| Compound | Method | Remark | ΔE<sub>r</sub> (each adsorbed species calculated separately) [eV] |
|---|---|---|---|
| surface reaction CH<sub>3</sub>CH<sub>2</sub>CH<sub>2</sub>_ads → CH<sub>3</sub>CH<sub>2</sub>CH_ads + H_ads on single-crystal Ir(100) | RPBE//rev-vdW-DF2 | not checked against measurements | -0.39 |
| the reaction Hf(NH2)Cp2Cl* → HfCp2Cl* + NH2* on Hf/N-terminated HfN(100) | r2SCAN+rVV10//rev-vdW-DF2 | this method puts whole depositions too far uphill | 0.42 |